Computed values

Sc5Sb4S in I4/m by PBEsol -> lowest optical phonon at the zone centre (negative if imaginary) 62.58 cm⁻¹
Sn2Ge3S5 in Immm by PET-OMAD-S (machine-learned potential) -> lowest optical phonon at the zone centre (negative if imaginary) -101.7 cm⁻¹
nickel trialuminide (NiAl<sub>3</sub>) in Pmmm, no. 47, -1.6% biaxial strain parallel to (001) by PBEsol -> lowest optical phonon at the zone centre (negative if imaginary) 133.1 cm⁻¹
TiFe<sub>4</sub>Ir in F-43m, no. 216 by rVV10 -> lowest optical phonon at the zone centre (negative if imaginary) 112.0 cm⁻¹
Be<sub>2</sub>NiPdO<sub>6</sub> in R3, no. 146 by PET-OMat-S (machine-learned potential) -> lowest optical phonon at the zone centre (negative if imaginary) 244.3 cm⁻¹
CO2 in P42/mnm by rVV10 -> lowest optical phonon at the zone centre (negative if imaginary) 98.43 cm⁻¹
Hg<sub>2</sub>Cd<sub>4</sub>S<sub>3</sub>Se<sub>3</sub> in P3m1, no. 156 by MACE-MPA-0+D3(BJ) (machine-learned potential) -> lowest optical phonon at the zone centre (negative if imaginary) 15.29 cm⁻¹
BaRuAs in P4/nmm, no. 129 by rVV10 -> lowest optical phonon at the zone centre (negative if imaginary) 62.14 cm⁻¹
ZnSnO3 in R32 by SevenNet-l3i5 (machine-learned potential) -> lowest optical phonon at the zone centre (negative if imaginary) 80.60 cm⁻¹
AgF2H in R-3m, -1% biaxial strain in the (0001) plane by PBEsol -> lowest optical phonon at the zone centre (negative if imaginary) 106.5 cm⁻¹, mean electronic relative permittivity 2.492, long-wavelength refractive index (mean over directions) 1.579
Sn8Ge3Si5 in Pm by PET-OMAD-S (machine-learned potential) -> lowest optical phonon at the zone centre (negative if imaginary) 27.81 cm⁻¹
Co<sub>3</sub>Ag<sub>2</sub>Cu<sub>2</sub> in Cm, no. 8 by MACE-MPA-0 (machine-learned potential) -> lowest optical phonon at the zone centre (negative if imaginary) 69.43 cm⁻¹
Ca<sub>2</sub>Pd<sub>3</sub>AgSn<sub>4</sub> in P-4m2, no. 115 by MACE-MPA-0 (machine-learned potential) -> lowest optical phonon at the zone centre (negative if imaginary) 27.79 cm⁻¹
GdYO<sub>4</sub> in Cm, no. 8 by MACE-MPA-0 (machine-learned potential) -> lowest optical phonon at the zone centre (negative if imaginary) 109.7 cm⁻¹
FeMnSe3 in P21/m by PET-OMat-S (machine-learned potential) -> lowest optical phonon at the zone centre (negative if imaginary) 70.97 cm⁻¹
ThCr2Si2-type BaCu<sub>2</sub>S<sub>2</sub>, under uniaxial strain of +1.5% in the [110] direction, other dimensions fixed by PET-MAD-S 1.6 (machine-learned potential) -> lowest optical phonon at the zone centre (negative if imaginary) 70.02 cm⁻¹